DFT results

Q: What does HSE give for a tetragonal LaYAu$_4$(110) slab (P4/mmm) (10.6 Å film)?
A: The E$_{vac}$ − E$_F$ is 3.34 eV.

Task: estimate the GGA-PBEsol result for a monoclinic La$_4$BBrCl$_4$(010) slab (C2/m) (8.2 Å film).
Answer: E$_{vac}$ − E$_F$ 2.26 eV

Task: estimate the r²SCAN result for an orthorhombic La$_2$AlSi(010) slab (Pmc2$_1$) (12.1 Å film).
Answer: E$_{vac}$ − E$_F$ 3.30 eV

Task: estimate the r²SCAN+D3(BJ) result for a sheet of Ta2Pt3S2Se8 (C2/m) (2 layers).
Answer: E$_{vac}$ − E$_F$ 5.36 eV

Q: What does HISS+SOC give for a (001) surface slab of Au$_3$Cu$_2$ (about 13 Å thick ({111} on the underlying tetragonal axes), with Zn for the outermost Au)?
A: The E$_{vac}$ − E$_F$ is 4.62 eV.

Task: estimate the GGA-PBEsol result for an orthorhombic Ni$_2$B(001) slab (Pnma) (9.3 Å film).
Answer: E$_{vac}$ − E$_F$ 4.99 eV

Q: What does HSE give for a (100) surface slab of Hf$_2$TaSi$_2$ (about 14 Å thick (on the ordered crystal's own axes), with Ti for the outermost Hf) (remark: doubtful)?
A: The E$_{vac}$ − E$_F$ is 4.19 eV.

Task: estimate the SOGGA result for a (100) surface slab of BaZn$_2$Sb$_2$ (about 13 Å thick (on the ordered crystal's own axes), with Cu for the outermost Zn).
Answer: E$_{vac}$ − E$_F$ 3.73 eV

Q: What does DFT-LDA give for the (10-10) surface of Ta2Ni3Al (P63/mmc) (8.4 Å film)?
A: The E$_{vac}$ − E$_F$ is 4.12 eV.

Q: What does HSE give for the (110) surface of CaAuAgIn (F-43m) (4.9 Å film)?
A: The E$_{vac}$ − E$_F$ is 3.02 eV.

Task: estimate the DFT-LDA result for a tetragonal Zr$_3$NbPd$_2$(101) slab (P4/mmm) (12.7 Å film).
Answer: E$_{vac}$ − E$_F$ 3.61 eV

Task: estimate the GGA-PBEsol result for a neutral Te vacancy (next to 4 Zr) in a sheet of ZrTe3 (32-atom cell) (remark: doubtful).
Answer: E$_{vac}$ − E$_F$ 4.84 eV

Q: What does optB88-vdW give for a hexagonal ZrAuGa(11-20) slab (P-6m2) (4.3 Å film)?
A: The E$_{vac}$ − E$_F$ is 4.66 eV.

Q: What does HSEsol give for the (101) surface of HfV2Ga4 (I4/mmm) (16.0 Å film)?
A: The E$_{vac}$ − E$_F$ is 4.71 eV.

Task: estimate the r²SCAN+rVV10 result for a nanosheet of rhombohedral Hf$_2$TaS$_3$Se$_3$ (R3) (1 layer) (remark: doubtful).
Answer: E$_{vac}$ − E$_F$ 5.03 eV

Q: What does GGA-PBEsol give for a (110) film of RuPtP (about 8 Å thick)?
A: The E$_{vac}$ − E$_F$ is 4.90 eV.

Task: estimate the r²SCAN result for an orthorhombic Y$_3$GeC(100) slab (Cmcm) (5.5 Å film) (remark: doubtful: the cells may differ in a second way, such as a distortion that only some of them made, so their differences needn't come from the stated change).
Answer: E$_{vac}$ − E$_F$ 2.66 eV

Task: estimate the GGA-PBEsol result for a monoclinic Fe$_2$Pt$_2$PdNi(010) slab (Cm) (5.7 Å film).
Answer: E$_{vac}$ − E$_F$ 5.08 eV

Q: What does HSE give for the (10-10) surface of Fe7Co2 (P-3m1) (10.3 Å film)?
A: The E$_{vac}$ − E$_F$ is 4.26 eV.

Q: What does HSE give for a rhombohedral V$_2$Ru$_3$Ge$_2$(11-20) slab (R3m) (4.1 Å film)?
A: The E$_{vac}$ − E$_F$ is 4.47 eV.

Q: What does HISS give for a tetragonal SrNi$_2$Si$_2$(101) slab (I4/mmm) (7.5 Å film)?
A: The E$_{vac}$ − E$_F$ is 4.19 eV.

Task: estimate the DFT-LDA result for a (100) surface slab of Sc$_5$HfN$_4$ (about 13 Å thick (on the ordered crystal's own axes), with Bi for the outermost Sc).
Answer: E$_{vac}$ − E$_F$ 3.98 eV

Task: estimate the HSE result for a monoclinic TiNbCN(100) slab (C2/m) (8.7 Å film).
Answer: E$_{vac}$ − E$_F$ 3.11 eV

Task: estimate the MS0 result for a tetragonal HfAgZn(001) slab (P4/nmm) (10.7 Å film).
Answer: E$_{vac}$ − E$_F$ 4.19 eV

Task: estimate the MS1 result for the (010) surface of La3GaSi (P21/m) (7.3 Å film).
Answer: E$_{vac}$ − E$_F$ 3.21 eV

Q: What does optPBE-vdW give for a cubic TiMnFePt(110) slab (F-43m) (8.5 Å film) (remark: doubtful)?
A: The E$_{vac}$ − E$_F$ is 4.71 eV.

Task: estimate the r²SCAN+SOC result for the (110) surface of Hf8Sn (I4/mmm) (13.4 Å film).
Answer: E$_{vac}$ − E$_F$ 4.11 eV

Task: estimate the DFT-LDA result for a (110) surface slab of Sr$_4$RhAg$_2$ (about 13 Å thick (on the ordered crystal's own axes), with Ca for the outermost Sr).
Answer: E$_{vac}$ − E$_F$ 2.15 eV

Task: estimate the GGA-PBEsol result for the (11-20) surface of Nb3WC4 (R-3m) (7.8 Å film).
Answer: E$_{vac}$ − E$_F$ 4.10 eV

Q: What does r²SCAN+SOC give for the (100) surface of Mg2Au3Ag4 (C2/m) (8.7 Å film)?
A: The E$_{vac}$ − E$_F$ is 3.99 eV.

Q: What does HSE give for the (11-20) surface of La2PdAgGe2 (P-6m2) (11.0 Å film)?
A: The E$_{vac}$ − E$_F$ is 3.89 eV.

Q: What does GGA-PBEsol give for the (11-20) surface of Cu3Al4 (R3m) (5.5 Å film) (remark: doubtful: the cells may differ in a second way, such as a distortion that only some of them made, so their differences needn't come from the stated change)?
A: The E$_{vac}$ − E$_F$ is 4.27 eV.